DFT results

With rev-vdW-DF2, we obtain for Ag$_2$Bi$_2$O$_2$SSe in P4mm a Debye temperature from elastic wave velocities of 251.4 K. With GFN1-xTB (tight binding), we obtain for Al$_4$NP$_2$As in Pmm2 a Debye temperature from elastic wave velocities of 442.5 K.